Formula & Case & Method & Remark & DOS at the Fermi level in cation layer 7 [per eV per cation] & DOS at the Fermi level in cation layer 8 [per eV per cation] \\
\hline
(0001)-oriented wurtzite Al$_{0.67}$Sc$_{0.33}$N between shorted (001)-oriented gold electrodes & single-domain ordered alloy film of 8 cation planes, less abundant cation in zigzag chains, atomically sharp contacts to fcc gold strained to the film, first plane at the interface P points away from & r2SCAN+rVV10 & not checked against measurements & 0.0045 & 0.022 \\
capacitor stack at 0 V (film: wurtzite AlN (0001), both electrodes: Ru (0001)) & 8 cation planes thick, hcp Ru strained to fit the film, abrupt single-domain model, with 1/3 N removed for each outermost cation at its top interface, polarized away from the top interface, planes counted from the interface that the polarization points away from & r2SCAN+rVV10 & not checked against measurements & 0.0047 & 0.011 \\
a shorted capacitor of wurtzite ZnO (0001) between Ta(110) electrodes & 8 cation planes thick, bcc Ta strained to fit the film, single domain, planes counted from the interface that the polarization points away from & r2SCAN+rVV10 & not checked against measurements; an electrode reconstructed; an interface reacted & 0.042 & 0.12 \\
a shorted capacitor of wurtzite Al0.67Sc0.33N (0001) between Al(111) electrodes & 8 cation planes thick, ordered alloy with zigzag chains of the rarer cation, fcc Al strained to fit the film, abrupt single-domain model, polarized from bottom to top, with one N vacancy in the layer of cation plane 4 from the bottom, one per 55 Å², neutral cell, planes counted from the interface that the polarization points away from & r2SCAN+rVV10 & not checked against measurements; an electrode reconstructed & 0.0086 & 0.058 \\